DFT results

| Crystal | Symmetry | Case | Functional | Remark | ΔEf [eV] |
|---|---|---|---|---|---|
| RhCo2Pt | #123 | H_i^{0} center, 32-atom supercell, referenced to the pure elements | MACE-MPA-0 (machine-learned potential) | - | 0.30 |
| MgScPdNi | #216 | V_Ni^{0} center, 32-atom supercell, referenced to the pure elements | OFR2 | doubtful: it includes the strain energy of another functional's geometry | 0.67 |
| Ta2Nb3Ru5 | #10 | V_Ta^{0} center, 30-atom supercell, referenced to the pure elements | DFT (PBEsol) | - | 3.30 |
| TiAuZnGa | #47 | V_Au^{0} center, 32-atom supercell, referenced to the pure elements | BEEF-vdW | doubtful: it includes the strain energy of another functional's geometry | 1.38 |
| MgInBi | #62 | In_Bi^{0} center, 24-atom supercell, referenced to the pure elements | DFT (PBEsol) | - | 0.55 |
| Hf2TiMo3N6 | #1 | V_Mo^{0} center (site 3 of 3), 36-atom supercell, referenced to the pure elements | DFT (PBEsol) | - | 1.48 |
| Ca2Pt3Cu | #166 | Ca_Pt^{0} center, 24-atom supercell, referenced to the pure elements | PET-OMat-S (machine-learned potential) | - | 2.36 |
| Na2NiFeF7 | Imma | neutral Kr interstitial, 44-atom cell, from the pure elements | DFT (PBEsol) | not the ground state | 2.10 |
| lithium hexafluorovanadate(III) | #15 | Vac_Li^{0} center (site 5 of 5), 60-atom supercell, referenced to the pure elements | r2SCAN+rVV10 | - | 3.73 |
| Si2GeSn | P1 | neutral Ge-on-Si antisite (next to 3 Ge and 1 Sn), 32-atom cell, from the pure elements | r2SCAN+SOC | doubtful: it includes the strain energy of another functional's geometry | -0.11 |
| CdSn3Se4 | #166 | V_Se^{0} center (next to 3 Cd and 3 Sn), 32-atom supercell, referenced to the pure elements | DFT (PBEsol) | - | 2.15 |
| HfRh6Ga | #123 | O_i^{0} center, 32-atom supercell, referenced to the pure elements | MACE-MPA-0 (machine-learned potential) | - | -0.61 |